{"compound": "AlN6Sc5", "space_group": "P3m1", "system": "at the lattice parameters of Ga5AlN6", "method": "PBEsol", "arithmetic mean of the Voigt and Reuss shear moduli [GPa]": 15.15, "Young's modulus E in the Hill approximation [GPa]": 44.51, "second-order elastic constant C11 [GPa]": 345.4, "second-order elastic constant C12 [GPa]": 273.4, "second-order elastic constant C13 [GPa]": 287.4}